When NaCa₂AsO (space group P4/mmm) (on the lattice of NaCa2SbO) is calculated with DFT-LDA, the calculated direct band gap is 0.920 eV.